First-principles data

PBEsol+U predicts that La2FeCoO6 in R-3 has a largest spin moment on one atom of 4.444 μB.
PBEsol gives manganese at the iridium position (site 1 of 2) in TaIr in Pmma, orthorhombic (1 in 12) a substitution energy of 1.57 eV.
TASK predicts that the (010) surface of orthorhombic ZnSnN2 in Pna21 (10.1 Å film) has a calculated smallest direct gap of 1.118 eV.
PBEsol predicts that a neutral native silver interstitial in Ca<sub>6</sub>Ag<sub>16</sub>N in Im-3m, cubic (46-atom cell, from the pure elements) has a formation energy of 2.05 eV.
PBEsol predicts that a film, in (010) orientation, of Y<sub>2</sub>PtGa<sub>2</sub> (about 8 Å thick (on the ordered crystal's own axes)) has a work function of 3.83 eV.
HSE06 predicts that a neutral W vacancy in a sheet of WMoS2Te2 (36-atom cell) (remark: doubtful) has an ionization potential of 4.59 eV.
PBEsol gives the (110) surface of MnBiO4 in I41/amd (10.2 Å film) a work function of 5.57 eV.
optB88-vdW gives InAl<sub>3</sub>AsSb<sub>3</sub> in Pm, monoclinic a calculated gap between filled and empty levels of 0.174 eV.
r2SCAN gives Ta<sub>8</sub>CuAuGa<sub>2</sub> in P422, tetragonal a density of states within about 0.4 eV of the Fermi level of 0.603 states/eV per atom.
LDA gives Sc<sub>5</sub>Si<sub>2</sub>Te in Fmmm, orthorhombic a density of states within about 0.4 eV of the Fermi level of 1.250 states/eV per atom.
HSE06 predicts that La3Y3PSb5 in P1 (remark: doubtful: it includes the strain energy of another functional's geometry) has a formation energy of -1.48 eV/atom.
HLE16 predicts that RbKSe<sub>5</sub>(010) in Cm, monoclinic (16.8 Å film) (remark: doubtful: the cells may differ in a second way, such as a distortion that only some of them made, so their differences needn't come from the stated change) has an ionization potential of 5.59 eV.
r2SCAN gives a neutral germanium vacancy defect (site 3 of 11) in Ge<sub>11</sub>Si in Pm, monoclinic (48-atom cell, Si-rich) (remark: doubtful) a formation energy of 2.82 eV.
HSE06 gives a two-dimensional crystal of UO<sub>2</sub>Cl a largest spin moment on one atom of 1.051 μB.
r2SCAN predicts that bromine at the selenium position in BaYAgS<sub>2</sub>Se in Cmcm, orthorhombic (1 in 6) has a substitution energy of 1.08 eV.
PBEsol gives Ca<sub>2</sub>SnO<sub>4</sub> (calcium orthostannate) in Pbam, orthorhombic a formation energy of -2.61 eV/atom.
HSE06 gives MgAu<sub>5</sub>Cu<sub>4</sub>(101) in P4/mmm, tetragonal (12.4 Å film) a work function of 4.35 eV.
r2SCAN predicts that a neutral arsenic-on-aluminum antisite (site 2 of 4) in Al<sub>3</sub>P<sub>2</sub>As in P-4m2, tetragonal (48-atom cell, from the pure elements) has a formation energy of 3.05 eV.
r2SCAN gives a neutral indium-on-yttrium antisite in Y<sub>2</sub>Cu<sub>3</sub>InGa<sub>4</sub> in P-4m2, tetragonal (30-atom cell) a density of states within about 0.4 eV of the Fermi level of 0.343 states/eV per atom.
HSE12s gives arsenic at the sulfur position in NpOS in P4/nmm, tetragonal (1 in 8) a net spin moment of the cell of 23.03 μB and a largest spin moment on one atom of 2.812 μB.
AM05 predicts that a neutral Si vacancy (site 2 of 3) in Si in C2/m (54-atom cell) (remark: doubtful: the moment doesn't fit the electron count, so bands are partly filled on this k-mesh) has a net spin moment of the cell of 0.501 μB and a largest spin moment on one atom of 0.235 μB.
rVV10 predicts that a neutral antimony vacancy defect in Ag<sub>6</sub>InSb in P4/mmm, tetragonal (32-atom cell, from the pure elements) (remark: doubtful: it includes the strain energy of another functional's geometry) has a formation energy of 0.28 eV.
PBEsol predicts that Sr<sub>3</sub>Pd<sub>2</sub>Al<sub>9</sub> in Immm, orthorhombic has a bulk modulus of 57 GPa.
BEEF-vdW gives ScSbSe3 in P21/m a formation energy of -0.98 eV/atom.